With r2SCAN, we obtain for Ni4Ru3Al (space group Pmmm, #47) a density of 9.761 g/cm³, a mean distance to the nearest neighbour of 2.564 Å, a lattice constant a of 3.639 Å, a lattice constant b of 3.640 Å, a lattice constant c of 7.257 Å and a mean distance from the Ni site to its first shell of neighbours of 2.697 Å. With r2SCAN, we obtain for PtNi3Si2 (space group P-6m2, #187) (1.5 GPa) a volume of 11.8 Å³/atom. Calculations on MgLaAgSi2 (space group I-4m2, #119) with PET-MAD-S 1.6 (machine-learned potential) (remark: without LO-TO splitting) yield a top optical phonon of 389 cm-1. With r2SCAN, we obtain for Li2MgSiS4 (space group I-4, #82) ((001) plane strained biaxially by +1%) a volume of 20.3 Å³/atom. Calculations on Ba2LuO3F (space group P4/nmm) with r2SCAN yield an energy of formation of -3.54 eV/atom. With HSE06, we obtain for InAlSbAs (space group Pmm2, #25) (lattice parameters set to InGaSbAs values) a theoretical band gap of 0.99 eV. With PBEsol, we obtain for Y2Au2In (space group P4/mbm, #127) a volume of 22.7 Å³/atom. With PBEsol, we obtain for Ca2RuO4 (space group I4/mmm, #139) a density of states within about 0.2 eV of the Fermi level of 0.446 states/eV per atom. Calculations on Ca7Bi3O2 (space group I4/mmm) with HSEsol yield a volume of 24.6 Å³/atom. Calculations on Ta2Nb3Hg (space group Cmmm) with vdW-DF-C09 yield a volume of 17.8 Å³/atom. Calculations on GeZrO3 (space group R3m, #160) with r2SCAN (remark: doubtful: two programs disagree under PBEsol) yield an energy of formation of -2.66 eV/atom. With r²SCAN50, we obtain for InGaAl8As4P6 (space group Pm, #6) ((001) plane strained biaxially by -1.5%) a theoretical band gap of 4.07 eV. Calculations on NaBaCdBi (space group F-43m, #216) with MACE-MPA-0 (machine-learned potential) yield a bulk modulus of 21 GPa. With EAM (force field), we obtain for Ni7Co (space group R-3m, #166) a volume of 11.1 Å³/atom. Calculations on Sb3AsTe3 (space group R-3m) with SCAN+rVV10 (remark: doubtful: it includes the strain energy of another functional's geometry) yield an energy of formation of -0.05 eV/atom. With PBEsol, we obtain for Ag5In2 (space group Cccm, #66) a volume of 18.6 Å³/atom. Calculations on Ga2Si2O7 (space group C2/m, #12) ([001] axis strained uniaxially by -2.4%) with r2SCAN yield a volume of 10.3 Å³/atom. With PET-OMAD-S (machine-learned potential), we obtain for Ni6BBi2 (space group Fm-3m, #225) ([110] axis strained uniaxially by -1%) a volume of 12.8 Å³/atom. With AM05, we obtain for Ti2Fe2RhPtAl2 (space group P-4m2, #115) (remark: doubtful) a net moment of 0.02 μB/atom. Calculations on Sc4SiGeO10 (space group I-4m2, #119) (strained +1.5% in shear between [110] and [001]) with r2SCAN yield a theoretical band gap of 3.29 eV. With HSE06, we obtain for Zr3MoC4 (space group I4/mmm, #139) an energy of formation of -0.69 eV/atom. Calculations on WMoIrCu (space group Pmm2, #25) ([010] axis strained uniaxially by -1%) with r2SCAN yield a theoretical band gap of 0.00 eV. Calculations on AuPd4 (space group R-3m, #166) with PET-OMat-S (machine-learned potential) yield an elastic Debye temperature of 227.5 K. Calculations on Ru2CoAl (space group P4/mmm, #123) with PBEsol yield a bulk modulus of 248 GPa. Calculations on Hf3Zr3S2Se10 (space group Cm) with r²SCAN+D3(BJ) yield an energy of formation of -1.62 eV/atom. With r2SCAN, we obtain for LaHgGa (space group P63/mmc, #194) an energy of formation of -0.63 eV/atom. With PBEsol, we obtain for HfZr3Ni2Ge2Si2 (space group Cm, #8) ((010) plane strained biaxially by -1.5%) a volume of 15.7 Å³/atom. With HSE06, we obtain for MgHg3S4 (space group P-43m) a lattice constant a of 5.855 Å, a density of 6.240 g/cm³ and a mean distance to the nearest neighbour of 2.499 Å. Calculations on Lu2S3 (space group R-3m, #166) ((0001) plane strained biaxially by -1%) with HSE06+D3 yield a lattice constant a of 3.865 Å, a lattice constant c of 29.13 Å, a density of 5.899 g/cm³, a mean distance to the nearest neighbour of 2.616 Å, a shortest distance from Lu to its first shell of neighbours of 2.557 Å and a longest distance from Lu to its first shell of neighbours of 2.852 Å. In the lab, unstrained Lu2S3 (rhombohedral, R-3c) shows a density of 6.26 g/cm³ (298 K). Calculations on ordered Sr0.8Ba0.2O (space group I4/m, #87) with MACE-MPA-0 (machine-learned potential) yield a shear modulus (Hill average) of 50.82 GPa, a Young's modulus (Hill average) of 126.2 GPa, an elastic constant C11 of 153.2 GPa, an elastic constant C12 of 48.05 GPa, an elastic constant C13 of 44.79 GPa and an elastic constant C33 of 151.3 GPa. Calculations on MnCu4Al5 (space group P4/mmm, #123) (-2.25% (100) biaxial strain, out-of-plane dimension fixed) with PBEsol yield a spin polarisation near the Fermi level of -39.87 %, a largest spin moment on one atom of 1.045 μB and a mean in-plane stress, positive in tension of -7.638 GPa. Calculations on C5H12N2S (space group P21/c, #14) (1 GPa) with rVV10 (remark: doubtful: two programs disagree under rVV10) yield a hole mass (harmonic mean over directions) of 3.044 m_e.